At the r2SCAN meta-GGA level, Pd migration by the vacancy mechanism in CoSi2 (space group Fm-3m) (starting from Pd on Si's site and a vacancy of Si, whose lowest pair has Pd moved to Co's site, rich limits set by the pure elements or spontaneous vacancies, ignoring other compounds) (remark: this method missed its lab check; a structure wasn't relaxed in its final electronic state; an upper bound; diffusion in real samples may be far faster) shows a diffusion activation energy at the equilibrium vacancy concentration under Co-rich conditions of 2.64 eV and a diffusion activation energy at the equilibrium vacancy concentration under Si-rich conditions of 3.25 eV.
According to HSE06 ΔSCF on r²SCAN+rVV10 geometries, a C atom (in C2F3O2; bonded to 3 F and C) of reacted CF3COOH (split into C2F3O2 (on Cu) and H (on O)) on bare (111) face of Cu₂O (coverage 0.81 per nm²) (remark: not checked against measurements; another termination may be more stable; the surface is metastable, as it has a lower form; includes a rearrangement of the slab; other products may be lower; less sure, as electrons probably drifted into a level that the hole pulls down) has a ΔBE(C 1s) vs. C bonded to 3 F and C in CF₃COOH(g) of -2.06 eV.
At the r²SCAN ΔSCF on HSE06 geometries level, a Ge atom (bonded to 3 Si at 2.42 to 2.59 Å and 1 Ge at 2.43 Å; 3.6 Å from the defect's centre; 6.5 Å into the Si0.75Ge0.25 from the other interface) at a Si vacancy (charge -1; spin moment 1 μB; 8.9 Å into the Si0.75Ge0.25 from the interface) in a stack of SiO₂ on Si₀.₇₅Ge₀.₂₅(001) biaxially strained to the Si lattice constant (remark: atoms' shifts narrowly missed their lab check; one small model of the interface; the alloy is an ordered stand-in; the mean of any spin-split line) shows a Ge 2p binding energy shift with respect to the same atom without the defect of -0.54 eV.
At the DD-RSH-CAM level, a Cd atom occupying an Al lattice site (Cd_Al) in ordered In₀.₂₅Al₀.₇₅P (space group P4̄3m, No. 215) (an ordered alloy) (remark: a charge may not be stable; this method missed its lab check on levels) shows an emission linewidth at room temperature for electron capture by the 0 charge state of 0.23 eV.
At the r²SCAN with semicore states level, an O atom (bonded to 2 In, 1 Ga and 1 Zn at 1.97 to 2.21 Å) in amorphous oxide with a metal composition of In:Ga:Zn = 2:3:1 (defect-free, quenched sample 3) (remark: such values missed their lab check; a learned potential made the glass; the sign means little, as η is near 1) shows a ¹⁷O quadrupolar coupling constant C_Q of -1.82 MHz.
At the r²SCAN+rVV10 on rev-vdW-DF2 geometries level, an ordered monolayer of the alcohol C18H38O (R-OH → RO* + H*, R = octadecyl, H* on a surface anion) on uncoated beta-Ga₂O₃(010) (remark: this kind of calculation missed its lab check; at one density or more, includes a rearrangement of the surface) shows a most stable coverage by energy per molecule (among 1.46, 2.91 and 4.37) of 1.46 molecules/nm².
At the rev-vdW-DF2 level, AlF* on Al-terminated D0₂₃ (tI16) ZrAl₃(110) shows a ΔZPE of adsorption of 0.04 eV, a sum of net atomic Bader charges over the adsorbate of -0.11 e, a ΔWF on adsorption, 1.47 nm² per adsorbate of 0.37 eV and a highest harmonic vibrational frequency of the adsorbate of 770 cm⁻¹.
According to PW6B95-D3(BJ)//ωB97X-D3(BJ), the gas-phase reaction W(OH)₃F₃ + H₂O → W(OH)₄F₂ + HF (remark: the same calculation in ωB97M-V missed its lab check on activation energies) has a ΔH‡ (298 K, singlet path, vs. separated reactants) of 56.9 kJ mol⁻¹.
At the HSE06 hybrid DFT level, a F–Y defect pair (F_O–Y_Ge) in alpha-quartz germania (space group P3₁21, No. 152) (in its lowest form at each charge) (remark: not checked against measurements) shows a ΔE_form at ε_vol = -1.5% (hydrostatic), q = -2, EF at VBM of 98 meV, a ΔE_form at ε_vol = +1.5% (hydrostatic), q = -2, EF at VBM of -101 meV, a strain-induced shift in formation energy under -2% in-plane biaxial strain on (001), q = -2, EF = E_VBM of 178 meV, a strain-induced shift in formation energy under +2% in-plane biaxial strain on (001), q = -2, EF = E_VBM of -249 meV, a formation enthalpy change of the defect in charge state -2 with uniaxial loading along [100] to -1% strain, preferred orientation, Fermi energy at the valence-band edge of 8 meV and a formation enthalpy change of the defect in charge state -2 with uniaxial loading along [100] to +1% strain, preferred orientation, Fermi energy at the valence-band edge of -84 meV.
At the LAK on r²SCAN geometries level, a metal with a share of the trapped electrons at an O vacancy (charge 0) in amorphous oxide with a metal composition of In:Ga:Zn = 3:2:1 (remark: such values missed their lab check; a learned potential made the glass; some sites aren't minima in HSE06; some sites include a lasting rearrangement of the glass) shows a ⁷¹Ga QCC magnitude (C_Q), avg. of 19 sites where the metal is Ga of 19.2 MHz, a min abs(C_Q) of ⁷¹Ga for 19 sites with Ga as that atom of 13.6 MHz, an upper end of the range of unsigned ⁷¹Ga quadrupole couplings C_Q at 19 such gallium sites of 31.0 MHz and a site-to-site variation (1σ) in the magnitude of the ⁷¹Ga nuclear quadrupole coupling constant C_Q among 19 gallium sites of 4.3 MHz.
At the PBEsol on rescaled r²SCAN geometries level, a free-standing 0.92 nm diameter [110] nanowire of Pt2Si (space group I4/mmm) (24 atoms per repeat, as Pt16Si8) (remark: not checked against measurements) shows a per-atom excess energy E_exc vs. bulk (0 K) of 0.789 eV/atom and a (E − E_bulk)/A at 0 K (A the nominal surface area) of 1.89 J/m^2.
At the r2SCAN meta-GGA level, an added Ge atom in a-W₃₉Si₂₃N₃₈ (relaxed from the largest voids, mean over sites) (remark: a learned potential made the glass) shows a Bader charge of Ge at the transition state of the easiest hop of 0.57 e, a Bader volume of Ge at the saddle point of the lowest-barrier hop of 15.9 Å3, a local magnetic moment of Ge at the transition state of the lowest-barrier jump of 0 μB and a distance from Ge to its nearest atom at the easiest hop's saddle of 1.96 angstrom.